When Y2Ni2Sn (space group Immm) is calculated with GGA-PBEsol, the volume is 19 Å³ per atom. When HfSiO₄ (space group I4₁/amd) (under uniaxial strain of +1% in the [001] direction) is calculated with HSE, the lattice constant a is 6.571 Å, the lattice constant c is 6.019 Å, the density is 6.915 g/cm³, the mean distance to the nearest neighbour is 1.707 Å, the shortest distance from Si to its first shell of neighbours is 1.625 Å and the longest distance from Si to its first shell of neighbours is 1.625 Å. When unstrained HfSiO4 (hafnon, I41/amd) is measured, a = 6.57, c = 5.96 Å. When unstrained HfSiO4 (hafnon, zircon type, I41/amd) is measured, the density is 7 g/cm³.